{"compound": "IrPtSn4", "space_group": "P4/mmm", "system": "Cu substituting for Ir, 1 in 4", "method": "DFT (r2SCAN)", "lattice parameter a [angstrom]": 4.534, "lattice constant c [angstrom]": 6.443, "mean distance between the dopant and its 8 nearest neighbours [angstrom]": 2.784, "per-atom volume change ΔV/V0 [%]": 0.449}